Calculated properties

Q: What does HSE give for MgY2Al (P4/mmm)?
A: The near-Fermi-level density of states (DOS, window half-width ≈ 0.4 eV) is 0.552 states/eV per atom.

Task: estimate the r²SCAN result for Pd_Cu (next to 3 Ag and 9 Cu) in CoAg₂Cu (No. 156) (11.1% Pd) (remark: doubtful: the cells may differ in a second way, such as a distortion that only some of them made, so their differences needn't come from the stated change).
Answer: near-Fermi-level density of states (DOS, window half-width ≈ 0.4 eV) 0.451 states/eV per atom and spin polarisation in the vicinity of the Fermi level -40.33 %

Task: estimate the r²SCAN result for Mo₂WPt₆Ni₃ (No. 65).
Answer: near-Fermi-level density of states (DOS, window half-width ≈ 0.4 eV) 1.084 states/eV per atom

Q: What does GGA-PBEsol give for Ti₂Pt₆CuAg₃ (No. 8)?
A: The near-Fermi-level density of states (DOS, window half-width ≈ 0.4 eV) is 0.438 states/eV per atom, the arithmetic mean of the Voigt and Reuss shear moduli is 79.84 GPa, the Hill Young's modulus E_H is 212.6 GPa, the frequency of the highest optical mode at Γ in the computed cell is 237.4 cm-1, the mixing energy relative to TiPt₃Ag₂ and TiPt₃Cu₂ in the Cmmm structure is 13.61 meV per atom and the VRH Poisson's ratio is 0.331.

Q: What does GGA-PBEsol give for neutral V_Sr (8-fold site) in Sr₃Cr₂O₈ (No. 5) (26-atom cell)?
A: The near-Fermi-level density of states (DOS, window half-width ≈ 0.4 eV) is 0.365 states/eV per atom, the spin polarisation in the vicinity of the Fermi level is 59.32 %, the net μ_spin per cell is 1.999 μ_B and the maximum local spin moment is 0.698 μ_B.

Q: What does GGA-PBEsol give for CeCo₂B₂C (No. 139)?
A: The near-Fermi-level density of states (DOS, window half-width ≈ 0.4 eV) is 0.821 states/eV per atom.

Q: What does r²SCAN give for Ge_Sn in Pd₅SnSe (No. 123) (1 in 4)?
A: The near-Fermi-level density of states (DOS, window half-width ≈ 0.4 eV) is 0.551 states/eV per atom.

Task: estimate the BLYP result for Ge_Si (next to 2 Pd, 4 Pt and 2 Si) in PtPdSi₂ (No. 26) (25% Ge).
Answer: near-Fermi-level density of states (DOS, window half-width ≈ 0.4 eV) 0.264 states/eV per atom